First-principles data

## TaTiCaNaO6 in #7
r2SCAN results
hole mass 8° off the a-axis: 4.7 m_0
hole mass 8° off the ab-plane normal: 5.4 m_0
hole effective mass along b: 5.6 m_0

## ZnAuCu14 in #38
r2SCAN results
D(EF): 0.29 per eV per atom